We ran r2SCAN+rVV10 on Hf(NEtMe)4 adsorbed on fluorinated α-Al2O3(0001), with 15.3 bridging F per nm² (coverage 0.73 per nm², intact) (remark: not checked against measurements) and found that its binding energy to the surface (negative if bound) is -0.73 eV.
When an isolated pair of neutral Cu and Rh atoms (lowest electronic state found, relative to the separate atoms) is calculated with scalar-relativistic MP2 (remark: not checked against measurements), the interaction potential at an internuclear distance of 0.8 Å is 335.8 eV, the interaction potential at an internuclear distance of 0.9 Å is 203.6 eV, the interaction potential at an internuclear distance of 1 Å is 125.1 eV, the interaction potential at an internuclear distance of 1.1 Å is 76.79 eV, the interaction potential at an internuclear distance of 1.2 Å is 46.85 eV and the interaction potential at an internuclear distance of 1.3 Å is 28.22 eV.
When Si on Rh's site paired with one Rh vacancy in RhSi (Pnma) is calculated with r2SCAN + transition-state theory with r2SCAN vibrations (remark: this method missed its lab check on diffusion in compounds; a lower path may exist), the lg D of the migrating defect in the [010] direction (b axis), D in cm² s⁻¹, 300 °C is -24.6.
We ran B2GP-PLYP-D3(BJ)//ωB97X-D3(BJ) on I atom elimination from GeBr$_{2}$I$_{2}$ upon gas-phase electron capture to leave the GeBr$_{2}$I⁻ anion (remark: not checked against measurements) and found that its 0 K thermochemical threshold energy is -1.35 eV.
We ran r2SCAN+rVV10 on initially bare amorphous HfO2, after adsorbing 0.8 HBr per nm² (1.20 nm² cell) (remark: from a provisional projection; one patch of a glass that a learned potential made) and found that its ICOHP_avg,before of retained O–Hf back bonds for surface O that ends up bonded to 1 added H is -6.79 eV and its back-bond strength as mean ICOHP after modification, intact O–Hf bonds of surface O bonded to 1 added H is -4.24 eV.
When a surface Si atom (bonded to 3 Si, and to C of the adsorbate; 0.4 Å below the adsorbate-free surface's top heavy atom; one of 2 alike) beside intact adsorbed CF2 on bare Si(100), with buckled dimers (p(2×2)) (coverage 0.85 per nm²) is calculated with r2SCAN ΔSCF on r2SCAN+rVV10 geometries, the Si 2p3/2 binding energy (referenced to the vacuum level of the adsorbate-free surface, calibrated to one measured line) is 104.10 eV, the silicon 2p3/2 core-electron binding energy shift (ΔCEBE) from the same level in the substrate is -0.15 eV, the Si 2p3/2 CLS in the initial-state approximation, relative to the substrate peak is -0.18 eV and the relaxation contribution to the Si 2p3/2 chemical shift with respect to the substrate peak is 0.03 eV.
When ClF$_{3}$ on clean β-Ga$_{2}$O$_{3}$(010) (coverage 0.73 per nm², reacted: split into Cl (on O) and 3 × F (on Ga), 3 Cl-F bonds opened) is calculated with RPBE-D3//r2SCAN+rVV10 (remark: not checked against measurements; the surface is metastable, as it has a lower form; other products may be lower), the reactive adsorption energy relative to the gas-phase molecule (negative = exothermic) is -5.29 eV.
We ran r2SCAN meta-GGA on interstitial Mo in 4H-SiC (P63mc) (net spin 3 μB at charge +3 and 2 μB at charge +2) (remark: the spin is unsure; such values missed their lab check) and found that its photoluminescence linewidth at 0 K for recombination of a conduction-band electron with the defect in charge state +3 is 0.35 eV.
When the coherent twin on (111) whose composition plane is a cation layer in lead(II) telluride (PbTe) (Fm-3m, No. 225) is calculated with r2SCAN meta-GGA (remark: not checked against measurements), the planar fault energy is 211 mJ/m².
When free-standing single layer of 2H-WSe$_{2}$ with one Se atom removed is calculated with HSE06 hybrid DFT (remark: not checked against measurements), the neutral defect formation energy relative to bulk Se is 2.91 eV, the ΔE$_{f}$, neutral charge state, W-rich conditions is 1.94 eV and the ΔE$_{f}$, neutral charge state, Se-rich conditions is 2.91 eV.
When a stack of SiO2 on Si(001) under 1.5% biaxial compression (interface 2) is calculated with HSE06 hybrid DFT (remark: one small model of the interface; this method missed its lab check), the VBO (VBM of Si minus VBM of amorphous SiO$_{2}$) is 4.17 eV and the conduction band minimum of amorphous SiO$_{2}$ relative to the Si conduction band minimum is 2.35 eV.
We ran r2SCAN + Landauer transport on the Rh-Rh contact between fcc (111) faces with interfacial O at 14.2 at/nm² (listed from the bottom up, close-packed rows parallel, the two leads twinned) (remark: this method missed its lab check on sharp joins of pure metals; an idealized interface; it has moments that may be an artifact; a lower structure may exist) and found that its RA is 0.660 fΩ m², its mean reflection coefficient for electrons is 58.9 % and its ballistic Landauer conductance per unit area is 0.8929 ×10¹⁵ S/m².
When the Al$_{i}$ defect in Al$_{3}$Hf (I4/mmm, No. 139) (Al-Al dumbbell on Al's site, oriented about ⟨001⟩, D022 structure) is calculated with r2SCAN + dilute-defect thermodynamics (remark: not checked against measurements), the E$_{f}$^eff (300 °C, stoichiometric) is 0.96 eV, the E$_{f}$^eff (300 °C, 0.2 at.% excess Al) is 0.38 eV and the E$_{f}$^eff (300 °C, 0.2 at.% excess Hf) is 1.20 eV.
When the gas-phase reaction NbO(OH)3 → NbO(OH)2 + OH is calculated with PBE0-D3(BJ) (remark: not checked against measurements), the bond dissociation enthalpy, ΔH_298 is 489.1 kJ/mol and the ΔrS(298 K, 1 bar) is 171 J/(mol K).
We ran r2SCAN ΔSCF on HSE06 geometries on a Hf atom (bonded to 6 O at 2.04 to 2.30 Å; 0.9 Å into the orthorhombic Hf0.5Zr0.5O2 from the interface) in a stack of orthorhombic Hf$_{0.5}$Zr$_{0.5}$O$_{2}$(100)/amorphous SiO$_{2}$ stack (remark: atoms' shifts narrowly missed their lab check; one small model of the interface; the alloy is an ordered stand-in; the frozen core made Hf's shifts 21% too large in test molecules) and found that its ΔE$_{B}$(Hf 4f) relative to the average in the orthorhombic Hf$_{0.5}$Zr$_{0.5}$O$_{2}$ interior is 0.56 eV.
We ran r2SCAN + dilute-defect thermodynamics on the V$_{Si}$ defect in lanthanum disilicide (LaSi$_{2}$) (I4$_{1}$/amd, No. 141) (remark: this method missed its lab check on diffusion in compounds) and found that its E$_{f}$^eff (300 °C, stoichiometric) is 0.75 eV, its E$_{f}$^eff (300 °C, 0.2 at.% excess La) is 0.00 eV and its E$_{f}$^eff (300 °C, 0.2 at.% excess Si) is 1.14 eV.
We ran rev-vdW-DF2 on tungsten(V) chloride (WCl$_{5}$) (C2/m, No. 12) (remark: not checked against measurements; open d shells are described poorly without a U) and found that its E$_{form}$ is -1.0 eV atom⁻¹. Measurements on it find a formation enthalpy of -513 kJ/mol (298 K).
When the aqueous oxidation of the Si-H bond of Si(OSiH3)3-H (a cluster model of silicon's native oxide) by HO2⁻ (3 further explicit waters, etchant at 1 mol/L, multistep oxidation) is calculated with r2SCAN-D4/SMD//B3LYP-D4 (remark: this method missed its lab check), the largest free energy barrier at 25 °C measured from the reactants or any preceding minimum is 30.2 kJ/mol and the lg(k/s⁻¹) per bond from Eyring theory at 25 °C and c(etchant) = 1 mol/L is 7.5.
We ran LAK on TaMo$_{2}$B$_{2}$ (P4/mbm, No. 127) (r2SCAN structure) and found that its ⟨v$_{F}$⟩ is 5.43 ×10⁵ m/s.
When gaseous SbFCl (name: chlorofluoroantimony) is calculated with ωB97X-D3(BJ), the Hirshfeld charge on Sb is 0.43 e, the Hirshfeld charge on F is -0.26 e, the Hirshfeld charge on Cl is -0.17 e, the Sb Hirshfeld spin population is 0.86, the F Hirshfeld spin population is 0.06 and the Cl Hirshfeld spin population is 0.08.
We ran r2SCAN+rVV10 on SiH3(NSi2H6) adsorbed on amorphous SiO$_{2}$ with 4.1×10¹⁴ OH/cm² (1.45 nm² cell) (remark: not checked against measurements; one patch of a glass that a learned potential made; the slab has a lower form) and found that its E$_{ads}$ of the molecule (negative = bound) is -0.69 eV.
We ran r2SCAN meta-GGA on a Ga atom (bonded to 4 O at 1.81 to 1.89 Å) in amorphous InGaZnO4 of low density (5.53 g/cm³) (defect-free, quenched sample 8) (remark: such values missed their lab check; a learned potential made the glass) and found that its ⁷¹Ga quadrupolar coupling constant C_Q is -16.5 MHz and its EFG asymmetry parameter η is 0.57.
When an O vacancy (charge +1; the missing O was bonded to 2 Ga and 2 Zn; nearest metals Ga at 1.9 Å, Zn at 1.9 Å, Zn at 2.5 Å, Zn at 3.0 Å and Ga at 3.1 Å) in a-GaZnO (Ga:Zn = 1:1) is calculated with HSE06 hybrid DFT (remark: not checked against measurements; a learned potential made the glass), the excess energy over the mean of the next higher and next lower charge states (positive means never the ground state) is 0.36 eV.
When a recoiling N atom in Si3N4 (β-Si3N4 structure, on a threefold axis, bonded to 3 Si, 182-atom cell at 0 K, kicked about 3° off [11-20], 22° from pointing at a bonded neighbour, on a line that passes 0.2 Å from the N atom 4.8 Å ahead, one trajectory after a recoil of 32.6 eV) is calculated with HSE06 on r2SCAN geometries (remark: not checked against measurements), the maximum potential energy along the trajectory relative to the perfect crystal is 26.81 eV.